crystal  case  functional  remark  result
(2×1) reconstruction of clean Si(001)  band of the antisymmetric C-H stretch of CH3 bonded to Si (2 modes per cell) at the reacting site after the step SiH3CH3(g) → SiH2CH3* + H* (at the two atoms of one dimer (bare Si and bare Si)), computational cell 2.4 nm² in area  rev-vdW-DF2  the product may have lower forms  harmonic vibrational frequency (intensity-weighted average) 3015 1/cm
(101) surface of α-cristobalite SiO2 with 4.9 Q³ silanols/nm²  loss peak (mostly the O-H stretch of weakly hydrogen-bonded OH bonded to Si) in the infrared difference spectrum (after less before, reacting groups only, field normal to the surface, 20 cm-1 line width) of the step O-HfCl3* + H2S → O-HfCl2(SH)* + HCl (earlier: HfCl4 binds at O-H and loses Cl as HCl), computational cell 1.6 nm² in area  r2SCAN+rVV10  such values missed their lab check in r2SCAN+rVV10; the product may have lower forms  harmonic wavenumber 3634 1/cm